Simulation summary

Within HSE06, Hf2CN (R3m) is found to have a density of states within about 0.4 eV of the Fermi energy of 0.267 states/eV per atom.